Within DFT (r2SCAN), Mn7Ge (Imm2) is found to have an incompressibility of 61 GPa.
BrF5 (Cmc2_1) was studied in r2SCAN+rVV10, where its volume equals 14.3 Å³ per atom.
Within DFT (r2SCAN), BaSc2Sn3 (P-3m1) is found to have a volume of 30.1 Å³ per atom.
Within DFT (r2SCAN), HfZr8Os3B12 (Pmm2) is found to have a shear modulus μ of 185.1 GPa and a modulus of elasticity of 441 GPa.
Within r2SCAN, harmonic, Sr2Ge2Si (C2/m) is found to have a minimum optical phonon frequency at q = 0 (r2SCAN, imaginary given as negative) of 79 cm⁻¹, a frequency of the top phonon branch at Γ at the r2SCAN level, ignoring LO-TO splitting of 436 cm⁻¹, a lowest phonon frequency at cell-doubling wave vectors from r2SCAN (negative values denote imaginary modes) of 34 cm⁻¹, a most negative vibrational frequency with the r2SCAN meta-GGA (0 if all frequencies are real) of 0 cm⁻¹, a maximum phonon frequency (r2SCAN) of 446 cm⁻¹ and a r²SCAN mean phonon frequency of 151 cm⁻¹.
Within DFT (PBEsol), Co3Rh4Be3 (P4/mmm) is found to have an incompressibility of 232 GPa.
Within r2SCAN+rVV10, FeSnAs (P2_13) is found to have a formation enthalpy of 0.16 eV per atom.
TiV2O4 (Pnma) was studied in r2SCAN+U, where its m_net per magnetic atom (spins free to rotate) equals 0.00 μ_B.
Li4Mn8Fe3GaO16 (P-4m2) was studied in r2SCAN+U, where its magnetic moment equals 0.78 μB/atom.
Fe3ScO6 (P2_1) was studied in r2SCAN+U, where its shear modulus μ equals 66 GPa and its modulus of elasticity equals 175 GPa.
Within r2SCAN+rVV10, ZnGaSe2 (Pnnm) is found to have a volume of 24.1 Å³ per atom.
Within r2SCAN+rVV10, Ag2Zn3SiAs4 (I4_1/a) is found to have a volume of 21.9 Å³ per atom.
WFe4B2P (I4/mcm) (double counting: fixed, bands: pbesol, kelvin: 600) was studied in PBEsol+DMFT at 600 K with a fixed double counting, paramagnetic, where its DMFT bandgap Eg in the PM phase equals 0.0 eV, its DMFT mass enhancement equals 2.71, its γ per formula unit (DMFT) equals 108.4 mJ/(mol K²), its DMFT long-time local moment along one axis in the paramagnetic state, maximum over sites equals 0.95 μ_B and its max. local √⟨m_z²⟩ (DMFT) equals 1.95 μ_B.
Within DFT (r2SCAN), BaI2 (P-3m1) is found to have a theoretical direct band gap of 4.58 eV.
Within r2SCAN+rVV10, CuHg (Pm-3m) is found to have a magnetic moment of 0.00 μB/atom.
Within r2SCAN+U, Fe2Ga2VO8 (P2_1/m) is found to have an incompressibility of 167 GPa.